DFT results

ωB97M-V//ωB97X-D3(BJ) run on gas-phase dissociation Co(CO)(NO)(CNMe)⁻ → Co(CO)(NO)⁻ + CNMe, CNMe: methyl isocyanide (remark: not checked against measurements; the double hybrid and the other functionals disagree; spin-contaminated) finished: dissociation energy at 0 K = 0.93 eV
ωB97M-V//ωB97X-D3(BJ) run on gas-phase dissociation Ru(allyl)I(CO)⁻ → RuI(CO)⁻ + allyl (remark: not checked against measurements) finished: dissociation energy at 0 K = 2.58 eV